Calculated properties

Formula & Space group & Theory & Calculated band gap with SOC [eV] \\
\hline
SrLa$_{5}$Ga$_{5}$HfO$_{18}$ & P3, No. 143 & HSE06 & 5.70 \\